Simulation summary

formula, symmetry, case, theory, theoretical electronic band gap [eV]
LaSrO4, #12, "64% unlike-species pairs, C2/m ordering", N12, 0.0
PbBiBa2S6, #123, -, SCAN, 0.0